Computed values

m-HfO2, Os incorporated on the Hf sublattice, lowest formation energy configuration for each q | HSE06 hybrid DFT (remark: the supercell may bias an open shell's anisotropy; not checked against measurements) | transition level above the valence band top at a hydrostatic volume change of -1.5% (0/-1): 3.584 eV | transition level above the valence band top at a hydrostatic volume change of +1.5% (0/-1): 3.507 eV | transition level above the valence band top at -2% biaxial strain in the (001) plane (0/-1): 3.725 eV | transition level above the valence band top at +2% biaxial strain in the (001) plane (0/-1): 3.394 eV | transition level above the valence band top at -1% strain under uniaxial stress along [100] (0/-1): 3.592 eV | transition level above the valence band top at +1% strain under uniaxial stress along [100] (0/-1): 3.486 eV
the gas-phase dissociation Ge(CH2Ph)Cl3⁻ → GeCl3 + CH2Ph⁻ | ωB97M-V//ωB97X-D3(BJ) (remark: not checked against measurements) | dissociation energy at 0 K: 3.40 eV
zinc blende GaP (No. 216), W incorporated on the Ga sublattice, lowest formation energy configuration for each q | HSE06 hybrid DFT (remark: not checked against measurements) | relaxation volume (charge -1, Fermi level at the valence band top): 1.1 Å³ | relaxation volume (charge -1, Fermi level at the conduction band bottom): 4.4 Å³ | slope of the formation energy with tensile biaxial strain in the (001) plane (charge -1, Fermi level at the valence band top): -7 meV/% | slope of the formation energy with tensile strain under uniaxial stress along [110] (charge -1, Fermi level at the valence band top): -3 meV/%
Nb (No. 229), Os at a substitutional site | r2SCAN + defect scattering theory | residual resistivity in the dilute limit: 1.49 μΩ cm per at.%
α-Al2O3 (No. 167), Fe at an interstitial site, charge 0, spin 1, about S6 symmetry, nucleus: Al with 6 O at 1.87 to 2.05 Å and 1 Fe at 2.13 Å, 2.13 Å from the atom with the most spin, mean of 2 alike | r2SCAN on HSE06 geometries (remark: the isotropic part lacks core polarization) | isotropic ²⁷Al hyperfine coupling a: -53.5 MHz | axial ²⁷Al hyperfine coupling b (A∥ = a + 2b): 0.48 MHz
amorphous In-Ga-Zn oxide (In:Ga:Zn = 4:2:3), In atom (with a share of the trapped electrons; neighbours O at 2.16, 2.22 and 2.26 Å; H at 2.28 Å; nearest metal In at 2.80 Å; 1.71 Å from the defect) at an O vacancy holding one H (charge -1; as H on metal; the missing O was bonded to 2 In and 1 Zn; nearest metals In at 1.7 Å, In at 2.1 Å, Zn at 2.1 Å, In at 3.4 Å and In at 3.5 Å) | r2SCAN meta-GGA (remark: a learned potential made the glass; metals trap two of the electrons, and in HSE06 such forms are almost never as stable as charge +1) | gain of s electrons in the atom's sphere (relative to the same atom without the defect): 0.17
gaseous OsO3, name: osmium trioxide | PBE0-D3(BJ)//ωB97X-D3(BJ) | vertical ionization energy: 11.43 eV
Pd_4 cluster on graphene, most stable configuration found, no reaction with the surface | r2SCAN+rVV10 (remark: this method missed its lab check; this method wrongly makes the bulk metal magnetic) | energy per atom relative to the bulk metal: 2.13 eV
β-Ga2O3(-201) capped with amorphous Al2O3, Al atom (bonded to 5 O at 1.80 to 1.96 Å; 5.1 Å into the amorphous Al2O3 from the interface) in a stack | r2SCAN ΔSCF on HSE06 geometries (remark: atoms' shifts narrowly missed their lab check; one small model of the interface; the glass has partly ordered; the frozen core made Al's shifts 12% off in test molecules) | core-level Al 2p binding-energy shift (relative to the mean line inside the amorphous Al2O3): 0.15 eV
clean C54-TiSi2(001) surface, reaction [C5H4N]* + MoO2Cl2 → Cl* + [C5H4N]MoO2Cl* at a full inhibitor layer of pyridine (bound by pyridine → C5H4N* + H*; 3.8 per nm²), cell footprint 1.57 nm² | optB88-vdW//r2SCAN+rVV10 (remark: not checked against measurements; from a constrained structure, not a true saddle; the slab has a lower form) | transition-state energy (relative to the separated reactants): -0.20 eV
greenockite (CdS), Sb incorporated on the S sublattice | r2SCAN+rVV10 with HSE06 band edges (remark: a further charge may be stable; this method missed its lab check) | highest stable charge: 3 e | lowest stable charge: -1 e
α-quartz SiO2 (No. 154), B incorporated on the Si sublattice neighboring Ge incorporated on the Si sublattice, charge 0, spin 1/2, about C1 symmetry, nucleus: O with 1 Ge at 1.77 Å, with the most spin | HSE06 hybrid DFT | principal ¹⁷O hyperfine value (smallest in size): 98.9 MHz | principal ¹⁷O hyperfine value (middle in size): 102 MHz | principal ¹⁷O hyperfine value (largest in size): -313 MHz | core-polarization part of the isotropic ¹⁷O hyperfine coupling: 117 MHz
amorphous In-Ga-Zn oxide (In:Ga:Zn = 2:1:1), O atom (bonded to 2 In and 2 Ga; 3.56 Å from the defect) at interstitial H (charge +1; as a hydroxyl; nearest metals In at 2.6 Å, In at 2.8 Å, Ga at 2.8 Å, In at 2.9 Å and Ga at 3.1 Å) | HSE06 on r2SCAN geometries (remark: such values missed their lab check; a learned potential made the glass) | quadrupole coupling C_Q of ¹⁷O: -3.19 MHz
Hf-alloyed SrTiO3 perovskite with 6 Hf on the Ti sublattice per 8 formula units, one special quasirandom structure, stress-free geometry, space group P21, pseudocubic a ≤ b ≤ c, mechanically clamped single domain at 0 K | r2SCAN+rVV10 with PBEsol's Born charges and ε∞ (remark: this method missed its lab check; the cell is polar, so this may be a frozen ferroelectric's response; omits the quantum motion that keeps real SrTiO3 non-polar) | mean static permittivity: 37.4 | static permittivity along a: 42.4 | static permittivity along b: 40.0 | static permittivity along c: 29.8
isolated neutral K–Sn diatomic system, lowest-lying state found, unrestricted orbitals | scalar-relativistic MP2 (remark: unlike r2SCAN's) | net number of unpaired spins (0.9 Å apart): 1
intact In–O bond close to the interface between amorphous SiO2 and the amorphous InGaZnO4 beneath it (model 2), 0.2 Å into the amorphous SiO2 from interface 2, total charge 0, reaction: In-O + H2 → In-H + H-O | r2SCAN+rVV10 + transition-state theory with a kT/h prefactor (remark: one path at one site in one model; may include a change elsewhere in the stack; not checked against measurements) | log10 of the zero-point-corrected forward rate per second (at 125 °C): -5.2 | log10 of the zero-point-corrected forward rate per second (at 400 °C): 2.5